Computed values

rhombohedral Na2YInI6 (R3) by DFT (PBEsol) → compression modulus 14 GPa
rhombohedral BaTaP2 (R-3m) by DFT (PBEsol) → compression modulus 93 GPa
monoclinic TaPt2Se4Te2 (C2/m) by rVV10 → compression modulus 38 GPa
SrCaLa4C2Sn2 (I4/mmm) by PET-OMAD-S (machine-learned potential) → compression modulus 55 GPa
tetragonal Rb2MoCl4Br2 (I4/mmm) by DFT (PBEsol) → compression modulus 14 GPa
VCu2 (Immm) by r2SCAN meta-GGA → compression modulus 183 GPa
tetragonal TaNbRh4Al6 (I4/mmm) by PET-OMat-S (machine-learned potential) → compression modulus 170 GPa
Sc4Ni3PtSb4 (P-43m) by r2SCAN meta-GGA → compression modulus 115 GPa